Within GGA-PBEsol, Ba2Sc2MnO6 (space group I4/mmm, No. 139) (remark: doubtful) is found to have a density of electronic states g(E) within roughly 0.4 eV on either side of the Fermi level of 0.217 states/eV per atom and a spin polarization near the Fermi level of -47.90 %.
TiO2 (space group P42/nmc) (on the lattice of ZrO2) was studied in GGA-PBEsol, where its minimum optical phonon frequency ω_min at the Γ point (imaginary modes negative) equals -142.3 cm^-1, its average high-frequency dielectric constant equals 8.855 and its orientationally averaged refractive index in the long-wavelength limit equals 2.976. Measurements on unstrained TiO2 (anatase, I41/amd) find a refractive index of 2.5612 (at 589.3 nm). Measurements on unstrained TiO2 (rutile, P42/mnm) find an electronic permittivity of 7 (single crystal, direction not clearly stated).